{"compound": "α-cristobalite SiO2(101) with a single-silanol density of 4.9 nm⁻²", "system": "band of the Hf-Cl stretch of Cl bonded to Hf (the lower in wavenumber of 2 such; one mode per cell) at the reacting site after the step Ta-O-H* + HfCl4 → Ta-O-HfCl3* + HCl (earlier: TaCl5 binds at O-H and loses Cl as HCl, then H2O replaces the grafted group's Cl with OH, releasing HCl (four times)), slab model with a cell area of 1.6 nm²", "method": "r2SCAN+rVV10", "remark": "not checked against measurements; the product may have lower forms; less sure, as it couples to atoms that were held", "infrared band strength per cell for out-of-plane polarisation [km/mol]": 0.0}